Calculated properties

| Formula | Theory | Valence offset (film less substrate) [eV] | Conduction offset (film less substrate) [eV] |
|---|---|---|---|
| orthorhombic GeS(100)/trigonal ZrS₂(0001) | r²SCAN+rVV10 with HSE06 band edges | 1.32 | 1.33 |